Simulation summary

Crystal; Space group; measured; Theory; Calculated TB-mBJ bandgap [eV]
CsTlSnCl6; F-43m; -; mBJ; 3.57
vacancy-ordered double perovskite cesium tin(IV) chloride; Fm-3m, cubic; band gap 3.9 eV (vacancy-ordered double perovskite); mBJ; 3.95